Within rev-vdW-DF2, CH₃CCH₃* dissociation to CH₃CCH₂* + H* on the TiN(100) surface exposing both N and Ti (remark: this method missed its lab check) is found to have an activation barrier from the adsorbed reactant of 1.14 eV.
the reaction SiN(C(CH3)(NCH3))(CH3)* → Me-amd* + Si* on Si-terminated IrSi(011) (axes b < a < c) (Me-amd: N,N'-dimethylacetamidinate) was studied in r2SCAN+rVV10//rev-vdW-DF2 (remark: the same calculation in rev-vdW-DF2 missed its lab check), where its activation barrier from the adsorbed reactant equals 1.13 eV.
HCO* → CH* + O* on Rh(111) with 7.9 × 10¹⁴ O atoms/cm² present beforehand (surface cell area 1.01 nm²) was studied in r2SCAN+rVV10//rev-vdW-DF2 (remark: the same calculation in rev-vdW-DF2 missed its lab check on clean surfaces' barriers; the layer rearranges into a higher form than its reference, and a lower one may exist; the search may have missed a lower arrangement of the layer; the slab's lower magnetic state isn't used), where its activation barrier from the adsorbed reactant equals 1.93 eV, its reverse activation barrier from the separately adsorbed products equals 1.49 eV and its energy of the transition state less that on the clean surface, both relative to the gas equals 1.57 eV.
H scission step SiH₂OC(CH₃)(CHC(CH₃)(O))* → SiHOC(CH₃)(CHC(CH₃)(O))* + H* on the Ni/Si termination of NiSi(111) was studied in rev-vdW-DF2 (remark: this method missed its lab check; the barrier may be too low, as DFT didn't follow the whole path), where its activation barrier from the adsorbed reactant equals 0.48 eV.
Within RPBE//rev-vdW-DF2, the elementary step CHCCHCC* → CHCC* + CHC* on IrAl(110) with mixed Al/Ir termination is found to have an activation barrier from the adsorbed reactant of 2.31 eV.
Within r2SCAN+rVV10//rev-vdW-DF2, CH₂NCH* dissociation to CHNCH* + H* on the CoAl(110) surface exposing both Al and Co (remark: the same calculation in rev-vdW-DF2 missed its lab check; the slab's lower magnetic state isn't used) is found to have an activation barrier from the adsorbed reactant of 0.91 eV.
CH₃C(ads) → CH₂C(ads) + H(ads) on Si-terminated CoSi₂(111) was studied in rev-vdW-DF2 (remark: this method missed its lab check), where its activation barrier from the adsorbed reactant equals 0.91 eV.
Within r2SCAN+rVV10//rev-vdW-DF2, the reaction Ir(cod)(Cp)* → Ir(Cp)* + cod* on Ir(111) (cod: 1,5-cyclooctadiene) (remark: the same calculation in rev-vdW-DF2 missed its lab check; DFT didn't follow the whole path) is found to have an activation barrier from the adsorbed reactant of 1.73 eV and an energy of the transition state relative to the gas-phase reactant of 0.17 eV.
Within optB88-vdW//rev-vdW-DF2, the reaction MoOCl4* → MoCl4* + O* on Mo(110) precovered with 5.3 Cl per nm² (1.12 nm² cell) (remark: the same calculation in rev-vdW-DF2 missed its lab check on clean surfaces' barriers; the layer rearranges into a higher form than its reference, and a lower one may exist; it may split as it lands; the saddle has no imaginary mode on a rigid slab; the barrier may be too low, as DFT didn't follow the whole path) is found to have an activation barrier from the adsorbed reactant of 0.45 eV and a reverse activation barrier from the separately adsorbed products of 1.30 eV.
the reaction Ru(CH3)Cl3* → RuCl3* + CH3* on Ru(0001) was studied in optB88-vdW//rev-vdW-DF2 (remark: the same calculation in rev-vdW-DF2 missed its lab check; further bonds break past the saddle), where its activation barrier from the adsorbed reactant equals 0.49 eV.
the elementary step RhH(PF₃)₃* → RhH(PF₃)₂* + PF₃* on Si-terminated RhSi(011) in the MnP structure (b < a < c setting) was studied in RPBE//rev-vdW-DF2, where its activation barrier from the adsorbed reactant equals 0.47 eV.
Within RPBE//rev-vdW-DF2, the bond scission of adsorbed Al(C₂H₅)₂ that gives Al(C₂H₅)* and C₂H₅* on the Al-terminated (100) surface of RuAl is found to have an activation barrier from the adsorbed reactant of 0.63 eV.
the reaction PF3* → PF2* + F* on Si-terminated NiSi2(111) was studied in rev-vdW-DF2 (remark: this method missed its lab check), where its activation barrier from the adsorbed reactant equals 0.73 eV and its energy of the transition state relative to the gas-phase reactant equals 0.42 eV.
the reaction Ta(NH2)Cl2* → Ta(NH)Cl2* + H* on N-terminated ε-TaN(10-11) was studied in r2SCAN+rVV10//rev-vdW-DF2 (remark: the same calculation in rev-vdW-DF2 missed its lab check), where its activation barrier from the adsorbed reactant equals 1.05 eV.
Within RPBE//rev-vdW-DF2, the dissociation of adsorbed CH₃C(O)CHC(CH₂)O into adsorbed CH₂C(O)CHC(CH₂)O and H on Co(0001) is found to have an activation barrier from the adsorbed reactant of 0.90 eV.
the reaction CH3C(C)OH* → CH2C(C)OH* + H* on Cu(111) was studied in optB88-vdW//rev-vdW-DF2 (remark: the same calculation in rev-vdW-DF2 missed its lab check), where its activation barrier from the adsorbed reactant equals 1.75 eV.
the elementary step Al(CH₂CHCH₂)I* → AlI* + CH₂CHCH₂* on NiAl(110) with mixed Al/Ni termination was studied in rev-vdW-DF2 (remark: this method missed its lab check; the saddle has no imaginary mode on a rigid slab), where its activation barrier from the adsorbed reactant equals 0.43 eV.
Within r2SCAN+rVV10//rev-vdW-DF2, the decomposition of adsorbed SiH₃N(C(CH₃)(NCH₃))(CH₃) to adsorbed Me-amd and SiH₃ on Ni-terminated δ-phase Ni₂Si(100) (lattice parameters b < a < c) (Me-amd: N,N'-dimethylacetamidinate) (remark: the same calculation in rev-vdW-DF2 missed its lab check; it probably has a faster way to split; only an estimate, as no saddle converged) is found to have an activation barrier from the adsorbed reactant of 0.85 eV and an energy of the transition state relative to the gas-phase reactant of -2.38 eV.
SiH₃Br(ads) → SiH₂Br(ads) + H(ads) on Si-terminated tetragonal MoSi₂(112) was studied in optB88-vdW//rev-vdW-DF2 (remark: the same calculation in rev-vdW-DF2 missed its lab check), where its activation barrier from the adsorbed reactant equals 0.52 eV and its energy of the transition state relative to the gas-phase reactant equals 0.06 eV.
SiHF₃* dissociation to SiHF₂* + F* on the CoSi(100) surface exposing both Co and Si was studied in rev-vdW-DF2 (remark: this method missed its lab check), where its activation barrier from the adsorbed reactant equals 0.60 eV and its energy of the transition state relative to the gas-phase reactant equals -0.58 eV.
CH₂C(ads) → CHC(ads) + H(ads) on Si-terminated PtSi(011) (axes b < a < c) was studied in RPBE//rev-vdW-DF2 (remark: the surface itself rearranges), where its activation barrier from the adsorbed reactant equals 0.88 eV.
Within rev-vdW-DF2, the reaction BH2Cl* → BH2* + Cl* on Ni(111) (remark: this method missed its lab check) is found to have an activation barrier from the adsorbed reactant of 0.26 eV and an energy of the transition state relative to the gas-phase reactant of -1.63 eV.
the reaction Al(CH3CH(CH2)CH3)3* → Al(CH3CH(CH2)CH3)2* + CH3CH(CH2)CH3* on Al-terminated Al3Ti(110) was studied in r2SCAN+rVV10//rev-vdW-DF2 (remark: the same calculation in rev-vdW-DF2 missed its lab check), where its activation barrier from the adsorbed reactant equals 0.06 eV and its energy of the transition state relative to the gas-phase reactant equals -1.09 eV.
the reaction WF3* → WF2* + F* on W(110) was studied in RPBE//rev-vdW-DF2, where its activation barrier from the adsorbed reactant equals 0.59 eV.
the reaction Al(C2H5)2(acac)* → Al(C2H5)(acac)* + C2H5* on Al/Sc-terminated Al3Sc(111) (acac: acetylacetonate) was studied in optB88-vdW//rev-vdW-DF2 (remark: the same calculation in rev-vdW-DF2 missed its lab check), where its activation barrier from the adsorbed reactant equals 1.10 eV and its energy of the transition state relative to the gas-phase reactant equals -0.45 eV.
Within rev-vdW-DF2, the surface reaction SiH(ads) → H(ads) + Si(ads) on Si-terminated C54-phase TiSi₂(111) (remark: this method missed its lab check) is found to have an activation barrier from the adsorbed reactant of 0.40 eV.
AlH(CH₃)I(ads) → Al(CH₃)I(ads) + H(ads) on Al-terminated θ-phase CuAl₂(001) was studied in rev-vdW-DF2 (remark: this method missed its lab check), where its activation barrier from the adsorbed reactant equals 0.49 eV and its energy of the transition state relative to the gas-phase reactant equals -1.39 eV.
the elementary step Al(C₂H₅)₂* → Al(C₂H₅)* + C₂H₅* on RhAl(110) with mixed Al/Rh termination was studied in r2SCAN+rVV10//rev-vdW-DF2 (remark: the same calculation in rev-vdW-DF2 missed its lab check), where its activation barrier from the adsorbed reactant equals 0.22 eV.
CH₂CHCC* → CHCHCC* + H* on the Mo/N-terminated β-Mo₂N(001) surface was studied in optB88-vdW//rev-vdW-DF2 (remark: the same calculation in rev-vdW-DF2 missed its lab check; the program warned about an electronic state), where its activation barrier from the adsorbed reactant equals 0.60 eV.
dissociation of adsorbed C₂H₂ into 2 adsorbed CH on the Si-terminated Mo₅Si₃(110) surface was studied in optB88-vdW//rev-vdW-DF2 (remark: the same calculation in rev-vdW-DF2 missed its lab check), where its activation barrier from the adsorbed reactant equals 1.63 eV and its energy of the transition state relative to the gas-phase reactant equals -1.02 eV.
the reaction TiCpCl2* → TiCpCl* + Cl* on Al-terminated γ-TiAl(110) was studied in RPBE//rev-vdW-DF2 (remark: may include the slab's own magnetism), where its activation barrier from the adsorbed reactant equals 0.27 eV.
Within rev-vdW-DF2, Hf(NH₂)Cl₄* dissociation to Hf(NH₂)Cl₃* + Cl* on the HfN(100) surface exposing both Hf and N (remark: this method missed its lab check; the program warned about an electronic state) is found to have an activation barrier from the adsorbed reactant of 0.70 eV.